First-principles data

| Formula | Symmetry | Theory | Result |
|---|---|---|---|
| Ni2MgF6 | P-31m, no. 162 | HSE06 hybrid DFT | mean free path above which phonons carry half of the heat at 300 K (Boltzmann transport, HSE06) 18.3 nm; four-phonon scattering fraction for heat-carrying phonons at 300 K (BTE, HSE06) 6.1 % |
| alpha-MnMoO4-type VCrO4 | - | HSE06 hybrid DFT | mean free path above which phonons carry half of the heat at 300 K (Boltzmann transport, HSE06) 78.4 nm; four-phonon scattering fraction for heat-carrying phonons at 300 K (BTE, HSE06) 11.0 %; bulk-normalised phonon thermal conductivity κph/κph,bulk at grain size d = 50 nm and T = 300 K (HSE06) 46 % |